Calculated properties

Ti2VCuN in P4/mmm
functional: r²SCAN
interband part of Im ε(ω) at a photon energy of 3 eV: 14
interband part of Im ε(ω) at a photon energy of 5 eV: 8.4

Fe₂MoV₅ in I4/mmm
functional: r²SCAN
remark: metallic, and in good metals electrons carry most of the heat
ratio of bulk modulus to shear modulus: 1.77
speed of sound (longitudinal): 5.99 km/s
transverse speed of sound: 3.40 km/s
average elastic wave velocity vm: 3.78 km/s
Debye temperature θD: 477 K
κL,min: 1.3 W/m·K

Tl3NiCl6 in P21/c
functional: r²SCAN+U+rVV10
modulus of the Ni atomic spin moment with SO coupling: 1.56 Bohr magnetons
net μ_spin (SOC): 1.13 μB per formula unit

CuTi₃N in Cmcm
functional: r²SCAN
real permittivity ε′ at 633 nm: -2.6
imaginary dielectric function ε2(633 nm): 19

TaScS₄ in C2/m
functional: r²SCAN+rVV10
computed spin-orbit-corrected direct band-gap energy: 0.21 eV

Th₅CeN₆ in C2/m
functional: r²SCAN
enthalpy of formation: -1.74 eV/atom

ZnZr₂Hf in P4/mmm
functional: r²SCAN
interband part of Im ε(ω) at a photon energy of 0.5 eV: 37
interband part of Im ε(ω) at a photon energy of 0.75 eV: 35
interband part of Im ε(ω) at a photon energy of 1 eV: 34
interband part of Im ε(ω) at a photon energy of 1.25 eV: 31
interband part of Im ε(ω) at a photon energy of 1.5 eV: 32
interband part of Im ε(ω) at a photon energy of 2 eV: 23

C₈H₁₁ClN₄S in P1̄
functional: r²SCAN+SOC
energy separation of the spin-split valence bands: 0.00 meV
α (VB spin splitting): 0.00 eV Å
conduction-band spin splitting: 0.00 meV
CB spin-splitting coefficient α: 0.00 eV Å

Zn₃Mg₃Y₂ in R3m
functional: r²SCAN
Bader volume averaged over Y sites: 18.0 Å^3
Bader volume averaged over Mg sites: 10.5 Å^3
Bader volume averaged over Zn sites: 32.5 Å^3

WPd6Zn in P4/mmm
functional: r²SCAN
average volume per atom: 14.7 A^3/atom

AgCuCdCl4 in Imma
functional: r²SCAN
ΔE(VB1–VB2): 0.00 eV

C₁₂H₁₉Cl₃O₂ in P2₁
functional: r²SCAN+rVV10
compression modulus: 10 GPa

NbTaSnO₆ in Cm
functional: r²SCAN
computed change in band gap per unit volumetric strain: 6.97 eV

Mn₃Cr₂C₂ in C2/c
functional: r²SCAN
EFG tensor eigenvalue Vzz for Cr: -4.75 ×10²¹ V/m²
(Vxx − Vyy)/Vzz at the Cr site: 0.51
magnitude of CQ(Cr): 17.2 MHz
Cr NQR frequency ν_NQR (highest line): 8.98 MHz
EFG tensor eigenvalue Vzz for C: 1.04 ×10²¹ V/m²
(Vxx − Vyy)/Vzz at the C site: 0.32

Ru₂MgBaO₈ in P3̄
functional: r²SCAN
average volume per atom: 15.5 A^3/atom

In₃Pt₁₂Mg in P4/mmm
functional: r²SCAN
450 nm reflectance: 61 %
550 nm reflectance: 68 %
633 nm reflectance: 63 %
650 nm reflectance: 62 %